Computed values

The Si–Sc complex (Si_Hf–Sc_Hf) in hafnium oxide (space group Pca21) (charge -2, spin 1/2, about C1 symmetry, nucleus: Hf with 7 O at 2.09 to 2.23 Å, 3.32 Å from the atom with the most spin) was studied in DFT-HSE06 (remark: the electron may be partly the host's own; the isotropic part lacks core polarization), where its ¹⁷⁷Hf isotropic hyperfine parameter a_iso equals 7.66 MHz and its ¹⁷⁷Hf anisotropic hyperfine parameter b (A∥ = a + 2b) equals 0.61 MHz.